Simulation summary

* clean 2×1-reconstructed Si(001) surface, band of the scissor of AsH2 bonded to Ge (one mode per cell) at the reacting site after the step AsH3(g) → AsH2* + H* (at neighbouring atoms of two dimers in one row (bare Ge and bare Ge)), in-plane cell area of 2.4 nm²: r2SCAN+rVV10 (remark: not checked against measurements; this method's intensities are noisy on Si and Ge, and weak ones by twofold or more; the product may have lower forms) IR band intensity per simulation cell (electric field along the surface normal) 0.4 km/mol
* Ge(100)-(2×1), with one H on each dimer atom, band of the Ge-Cl stretch of Cl bonded to Ge (one mode per cell) at the reacting site after the step Ge-H* + HfCl4 → Ge-Cl* + HfHCl3, 1.3 nm² cell: PBEsol (remark: not checked against measurements; the product may have lower forms; rough, from few k-points) total in-plane IR intensity per cell (both components added) 15 km/mol
* AlN(10-10) with NH2 and H coadsorbed one per site on all first-layer Al and N atoms respectively, band of the antisymmetric Mo-O stretch of O bonded to Mo (mixed with the twist of NH2 bonded to Al and Mo; one mode per cell) at the reacting site after the step N-H* + MoO2Cl2 → N-MoO2Cl* + HCl, in-plane cell area of 0.9 nm²: PBEsol (remark: not checked against measurements; the product may have lower forms) IR band intensity per simulation cell (electric field along the surface normal) 1.4 km/mol
* β-Si3N4(0001) with NH2 and NH coverages of 6.0 and 6.0 nm⁻², band of the wag of NH2 bonded to two Si (one mode per cell) at the reacting site before the step N-MoF5* + NH3 → N-MoF4(NH2)* + HF (earlier: MoF6 binds at N-H and loses F as HF; one surface proton had also moved), in-plane cell area of 1.5 nm²: rev-vdW-DF2 (remark: not checked against measurements) IR band intensity per simulation cell (electric field along the surface normal) 10 km/mol
* α-cristobalite SiO2(101) with 4.9 single silanols per nm², band of the O-H stretch of hydrogen-bonded OH bonded to Si (the higher in wavenumber of 2 such; one mode per cell) at the reacting site after the step O-H* + SiMe2(NMe2)2 → O-SiMe2(NMe2)* + HNMe2, 1.6 nm² cell: PBEsol (remark: not checked against measurements; the product may have lower forms) IR band intensity per simulation cell (electric field along the surface normal) 0.2 km/mol
* hydroxylated alpha-Al2O3 (0001) carrying 15.3 × 10¹⁴ bridging OH/cm², band of the rock of CH3 bonded to C (the lower in wavenumber of 2 such; 2 modes per cell) at the reacting site after the step O-H* + Hf(MeCp)2Me(OMe) → O-Hf(MeCp)2(OMe)* + CH4, in-plane cell area of 1.4 nm²: r2SCAN+rVV10 (remark: not checked against measurements; the product may have lower forms) IR band intensity per simulation cell (electric field along the surface normal) 0.3 km/mol
* hydroxylated m-HfO2(-111) (2.3 terminal OH and 2.3 μ-OH per nm²), band of the antisymmetric Hf-O stretch of O bonded to three Hf (mixed with the skeletal bend at Hf bonded to seven O; antisymmetric Hf-O stretch of O bonded to two Hf; one mode per cell) at the reacting site after the step (O)2HfCl2* + H2O → (O)2HfCl(OH)* + HCl (earlier: HfCl4 binds at O-H and loses Cl as HCl, then the grafted group loses Cl as HCl to another O-H), in-plane cell area of 1.3 nm²: rev-vdW-DF2 (remark: not checked against measurements; the product may have lower forms) IR band intensity per simulation cell (electric field along the surface normal) 210 km/mol